Computed values

WO2(C2H3O2)(OH)2(H2O)⁻ (aq), distorted octahedral, singlet, ligand bound by 1 carboxyl O; ligand, in any protonation state: acetate / ωB97M-V/SMD//B3LYP-D4 with no outer waters / Wiberg bond order from W to the ligand's carboxyl O 0.30 / lowest Wiberg bond order from W to oxo 1.61 / highest Wiberg bond order from W to oxo 1.62 / lowest Wiberg bond order from W to hydroxide 0.72 / highest Wiberg bond order from W to hydroxide 0.73 / Wiberg bond order from W to water 0.21
amorphous HfO2 with 6.7 OH per nm², N atom (bonded to 2 C and Hf, and to Hf of the surface) of intact adsorbed HfCp(NMe2)3, coverage 0.84 per nm² / r2SCAN ΔSCF on r2SCAN+rVV10 geometries (remark: its lab check passed, but had no case like this; one small patch, and a learned potential made the glass; at best metastable, as a reacted form is lower; a bond of the surface opens) / core-level N 1s binding energy (from the vacuum level of the adsorbate-free surface, calibrated to one measured line) 402.74 eV
O2(ads) → 2 O(ads) on Cp-covered Ru(0001) (1.3 Cp nm⁻²), slab area 1.59 × 10⁻¹⁴ cm² per cell / harmonic transition-state theory on rev-vdW-DF2 (remark: this method missed its lab check on clean surfaces' barriers; an adsorbed state may be short-lived; it may split as it lands) / log10 of the forward rate constant in s⁻¹ (200 °C) 13.0 / log10 of the forward rate constant in s⁻¹ (300 °C) 13.1 / log10 of the forward rate constant in s⁻¹ (400 °C) 13.1
gaseous Mo(CO)2(PMe3)⁻, doublet, anion of: dicarbonyl(trimethylphosphine)molybdenum / ωB97X-D3(BJ) / zero-point energy 3.587 eV
amorphous multicomponent oxide with In, Ga and Zn cations in a mole ratio of 4:2:3, O atom (bonded to 1 In, 1 Ga and 2 Zn at 1.96 to 2.13 Å), melt-quench model no. 6, without defects / LAK on r2SCAN geometries (remark: such values missed their lab check; a learned potential made the glass) / quadrupole coupling C_Q of ¹⁷O 1.71 MHz
gaseous c-C5HF7, name: 1,3,3,4,4,5,5-heptafluorocyclopentene / ωB97M-V without VV10//ωB97X-D3(BJ) / dipole moment 2.35 D / mean static electronic polarizability 9.30 Å³
W(CH3)6(a) → W(CH3)5(a) + CH3(a) on the tungsten (110) surface / optB88-vdW//rev-vdW-DF2 (remark: this method puts whole depositions too far uphill) / reaction energy (each species adsorbed separately) -3.77 eV
clean Si0.5Ge0.5(001)-2×1, strained to the lattice of Si (−2.0%), reaction PH3(g) → PH2* + H* (dissociative adsorption) at the two atoms of one dimer (bare Ge and bare Ge), 2.36 nm² cell / HSE06-D3(BJ)//r2SCAN+rVV10 (remark: r2SCAN+rVV10 missed its lab check on barriers; one random arrangement of the alloy; the adsorbed state is at another site) / activation barrier (from the adsorbed state) 1.36 eV
Si(110):H, band of the Ge-H stretch of GeH bonded to Ge and two Si (2 modes per cell) at the reacting site before the step H* + H* → H2(g) (at two bonded surface atoms (Ge-H and Ge-H)), computational cell 1.3 nm² in area / r2SCAN+rVV10 / mean length of the stretching bonds 1.540 Å / Cartesian force constant between the bond's two atoms (along the bond) 14.9 eV/Å²
bare Mo(110) as against amorphous SiO2 with 4.1 × 10¹⁴ OH/cm², initial uptake of MoCl5 after the inhibitor pentanenitrile (100 Pa; a layer with a one-molecule gap in each cell wherever it stays), precursor gas at 10 Pa / transition-state theory on optB88-vdW//r2SCAN+rVV10 (no better than guessing on published processes) (remark: r2SCAN+rVV10 missed its lab check on sticking probabilities; first steps on ideal surfaces, not a film's selectivity; one patch of a glass that a learned potential made; the slab has a lower form; this approach missed its lab check on selectivity; uptake on Mo(110) may be too high; uptake on SiO2 may be too low) / log10 of the uptake rate on Mo(110) over that on SiO2 (250 °C) 0.0 / log10 of the uptake rate on Mo(110) over that on SiO2 (400 °C) 0.4 / log10 of the uptake rate on Mo(110) over that on SiO2 (550 °C) 1.0
4H-silicon carbide, titanium-for-silicon substitution next to a nitrogen interstitial defect, 4H polytype, charge -1, Cs symmetry, local vibrational mode: the 2nd highest of 4, an asymmetric Si-N-Ti stretch / RPBE at r2SCAN's lattice / harmonic wavenumber 1004 cm-1
gaseous Si(vinyl), name: vinylsilicon / binary-encounter-Bethe (BEB) theory on Hartree-Fock orbitals with an ωB97M-V threshold (remark: not checked against measurements) / total electron-impact ionization cross section at 50 eV 8.89 Å² / total electron-impact ionization cross section at 70 eV 8.91 Å² / total electron-impact ionization cross section at 100 eV 8.29 Å² / total electron-impact ionization cross section at 200 eV 6.20 Å² / total electron-impact ionization cross section at 500 eV 3.48 Å² / total electron-impact ionization cross section at 1000 eV 2.07 Å²
aqueous complexation reaction [In(H2O)6]³⁺ + SO3²⁻ = [In(SO3)(H2O)5]⁺ + H2O, ligand, in any protonation state: sulfite / LC-ωPBE-D3(BJ)/SMD//B3LYP-D4 with no outer waters (remark: the same calculation in ωB97M-V/SMD missed its lab check; the method's mean absolute error on like measurements is 8.8 log units) / log10 of the binding constant at 25 °C 23.2
adlayer of NiCp on Ni/Si-terminated NiSi(111), slab area 1.54 × 10⁻¹⁴ cm² per cell / rev-vdW-DF2 (remark: not checked against measurements; at best metastable in rev-vdW-DF2; a forced packing, past saturation; lies above a mixture of thinner and denser layers in rev-vdW-DF2) / mean formation energy per adsorbate (4.5 per nm², against Ni(s), CH4(g) and H2(g)) 5.16 eV
β-Ga2O3:W (C2/m) with [W] = 3.2×10²¹ cm⁻³ (8.33% of the Ga sites), charge-neutral periodic doping, site bonded to 6 oxygen atoms, cell fixed to the undoped r2SCAN lattice, dopant site symmetry m, no spin-orbit interaction / DFT (r2SCAN) (remark: not checked against measurements; dopant states pin the Fermi level, so the carrier count is an estimate) / mean energy of the majority-spin W d level in the conduction band (above the valence band edge) 3.34 eV / bottom of the majority-spin W d level in the conduction band (above the valence band edge) 2.86 eV / top of the majority-spin W d level in the conduction band (above the valence band edge) 3.61 eV / filling of the majority-spin W d level in the conduction band 98 % / share on W of the majority-spin W d level in the conduction band 78 %
amorphous InGaO_x (In/Ga = 1/2), O atom (bonded to 1 In and 2 Ga; 2.29 Å from the defect) at an O vacancy (charge 0; the missing O was bonded to 1 In and 3 Ga; nearest metals In at 1.8 Å, Ga at 1.9 Å, Ga at 2.3 Å, Ga at 2.3 Å and Ga at 3.2 Å) / HSE06 on r2SCAN geometries (remark: such values missed their lab check; a learned potential made the glass) / quadrupole coupling C_Q of ¹⁷O -3.65 MHz
the aqueous cleavage of the Si-N bond of Si(CH3)(NH2)2-NHSiH3 (a cluster model of SiCN) by acid hydrolysis with H3O⁺, 3 further explicit waters, etchant at 1 mol/L, associative path / ωB97M-V/SMD//B3LYP-D4 (remark: this method missed its lab check; in ωB97M-V/SMD it lies below a neighboring minimum, so is no barrier from that side) / Gibbs energy of the second transition state relative to the separated reactants (H transfer, 25 °C) -7.7 kJ/mol
[Au(NH3)2(H2O)2]3+ = [Au(NH3)2(OH)(H2O)]2+ + H+ (aqueous) / PBE0-D3(BJ)/SMD//B3LYP-D4 with no outer waters and a literature proton hydration energy (remark: the same calculation in ωB97M-V/SMD missed its lab check; the method's mean absolute error on like measurements is 4.1 log units) / pKa at 25 °C -10.9
HZO (Pc, #7), hydrogen interstitial defect next to interstitial oxygen, polar orthorhombic phase, Hf and Zr in alternate (001) planes, charge -3, C1 symmetry, local vibrational mode: the 2nd highest of 4 / RPBE at r2SCAN's lattice / harmonic wavenumber (96-site cell, one k-point) 1229 cm-1
Rh/C/Rh sandwich with fcc (001) leads and an C coverage of 6.9 atoms/nm², bottom-to-top order, close-packed directions parallel / LAK + Landauer transport (remark: the same calculation in r2SCAN missed its lab check on sharp joins of pure metals; an idealized interface) / specific resistance 0.187 fΩ m² / mean electron reflection probability 31.1 % / Landauer conductance per area 1.659 ×10¹⁵ S/m²
amorphous In-Ga-Zn oxide (In:Ga:Zn = 1:3:2), O atom (bonded to 2 In, 1 Ga and 1 Zn; 3.76 Å from the defect) at interstitial H (charge -1; as a hydroxyl; nearest metals Ga at 2.4 Å, In at 2.7 Å, In at 2.8 Å, Ga at 3.1 Å and Zn at 3.4 Å) / LAK on r2SCAN geometries (remark: such values missed their lab check; a learned potential made the glass; metals trap two of the electrons, and in HSE06 such forms are almost never as stable as charge +1; the sign means little, as η is near 1) / quadrupole coupling C_Q of ¹⁷O -4.21 MHz
V_O filled by one H in amorphous Ga-Zn-O, Ga:Zn = 1:5, q = +1, μ₃-H with r(Zn–H) = 1.78, 1.78, 1.85 Å and shortest r(O···H) = 2.89 Å / DFT (r2SCAN) (remark: a learned potential made the glass; this method's wavenumbers just missed their lab check) / highest harmonic wavenumber of H 1278 cm-1 / Bader charge of H -0.47 e
cassiterite (tin dioxide), arsenic interstitial defect, optimal growth conditions for doping, As at 0 eV on a chemical-potential scale where the pure element is 0 / r2SCAN with HSE06 band edges (remark: a lower state may be missing; an unsure finite-size correction; the guest may have taken a host atom's site; not checked against measurements) / formation energy with Fermi level at valence band top (charge +3) -2.79 eV / formation energy with Fermi level in mid gap 1.48 eV
rock salt Al0.83Sc0.17N with Gd on 2.08% of the cation sites, stress-free, one quasi-random Al39Sc8GdN48 cell / r2SCAN+rVV10 / effective coordination number of N 5.8 / mean bond length of N 2.066 Å
Ir on Mo's site in free-standing monolayer 2H-MoSe2 / hybrid DFT (HSE06) (remark: the defect holds the carrier little better than the perfect sheet does; such values missed their lab check) / transition level above valence band (-1/-2) 2.46 eV / transition level below conduction band (-1/-2) -0.48 eV / transition level relative to the vacuum level (-1/-2) -3.27 eV
hydroxylated α-Al2O3(0001) surface with 15.3 bridging OH groups per nm², C atom (in C9H24HfN3; bonded to 3 H and C; one of 3 alike) of the adsorbed product of the step O-H* + Hf(NEtMe)4 → O-Hf(NEtMe)3* + HNEtMe, at a coverage of 0.73/nm² / PBEsol ΔSCF on r2SCAN+rVV10 geometries (remark: its lab check passed, but had no case like this; the product may have lower forms) / core-level C 1s binding energy (from the vacuum level of the adsorbate-free surface, calibrated to one measured line) 288.70 eV
dimerized Ge(100)-(2×1) surface saturated with one H atom per dimer atom, reaction Ge-H* + BCl3 → Ge-Cl* + BHCl2, 1.28 nm² slab cell, gas phase at 10 Pa / transition-state theory on r2SCAN+rVV10 (remark: this method missed its lab check on sticking probabilities) / Arrhenius activation energy of the reaction from the adsorbed state (250 °C) 0.50 eV / log10 of the prefactor of the reaction from the adsorbed state in s⁻¹ (250 °C) 12.6 / log10 of the rate constant of the reaction from the adsorbed state in s⁻¹ (250 °C) 7.8 / log10 of the reverse rate constant in s⁻¹ (250 °C) 7.4 / log10 of the reaction probability per collision (250 °C) -6.6
amorphous SiO2 slab bearing 4.1 OH per square nanometer of surface, band of the symmetric C-H stretch of CH3 bonded to Si (2 modes per cell) at the reacting site after the step O-H* + O-SiMe2(NMe2)* → (O)2SiMe2* + HNMe2 (earlier: SiMe2(NMe2)2 binds at O-H and loses NMe2 as HNMe2), computational cell 1.5 nm² in area / rev-vdW-DF2 (remark: one small patch, and a learned potential made the glass; the product may have lower forms) / mean length of the stretching bonds 1.102 Å
bare monoclinic ZrO2(-111), ligand transfer O* + SF4 → O-SF3* + F*, which hands F to a top Zr atom (originally bonded to 6 O), 1.33 nm² cell / ωB97M-V//r2SCAN+rVV10 (remark: not checked against measurements) / adsorption energy before reaction (negative if bound) -0.83 eV / reaction energy (from the separated reactants to the product) -1.88 eV / reaction energy (from the separated reactants to the product, at the best site found) -1.97 eV
germanium vacancy close to the interface between SiO2 and Si0.75Ge0.25(001) strained to the Si lattice constant, 7.7 Å from interface 1 on the Si0.75Ge0.25 side, at a site with 1 Ge and 3 Si nearest neighbours / DFT (r2SCAN) (remark: one site in one model; shallow levels aren't counted) / stable charge with the Fermi level at the VBM of Si0.75Ge0.25 0.00 e / stable charge with the Fermi level at the CBM of Si0.75Ge0.25 -2 e
reaction Ru(acac)2* → Ru(CH3C(O)CC(CH3)O)(acac)* + H* on Al-terminated RuAl(100), acac: acetylacetonate / RPBE//rev-vdW-DF2 (remark: this method puts whole depositions too far uphill) / reaction energy (each species adsorbed separately) -0.15 eV
IrF adsorbed on Ir(111) with an I precoverage of 2.9 nm⁻², slab area 1.03 × 10⁻¹⁴ cm² per cell / optB88-vdW//rev-vdW-DF2 (remark: the same calculation in rev-vdW-DF2 missed its lab check on clean surfaces) / formation energy (against Ir(s), HF(g) and H2(g)) 0.60 eV / change in adsorption energy from the clean surface (positive if weaker) 0.03 eV